Calculated properties

We ran SCAN on the (010) ZrPtGe2 surface in Pmn2_1 (12.5 Å thick film) (remark: doubtful: it includes the strain energy of another functional's geometry) and found that its surface energy γ is 1.23 J/m². When the (11-20) Ga2PSb surface in P3m1 (4.1 Å thick film) is calculated with DFT-PBE, the surface energy γ is 0.32 J/m². We ran MACE-MPA-0 (machine-learned potential) on the (001) PtCu2 surface in Immm (11.9 Å thick film) and found that its surface energy γ is 1.35 J/m². We ran SCAN on the (010) Sr3As4 surface in Fdd2 (13.3 Å thick film) (remark: doubtful: it includes the strain energy of another functional's geometry) and found that its surface energy γ is 0.56 J/m².